DFT results

[r2SCAN] tribarium silicate in #140: modulus of elasticity in shear = 40.0 GPa, E-modulus = 103 GPa, Poisson's ratio (μ) = 0.29, density = 5.75 g/cm³, bulk modulus (K) = 82.1 GPa, universal elastic anisotropy index = 0.30
[r2SCAN+rVV10] potassium thallium tin telluride (KTlSnTe2) in #12: centre of gravity of the occupied Sn 5s states with respect to the top of the valence band = -6.39 eV, Sn 5p electron count per atom (filled states) = 2.0, Te 5s electron count per atom (filled states) = 1.8, centre of gravity of the occupied Te 5s states with respect to the top of the valence band = -11.03 eV, Te 5p electron count per atom (filled states) = 4.5, centre of gravity of the occupied Te 5p states with respect to the top of the valence band = -2.32 eV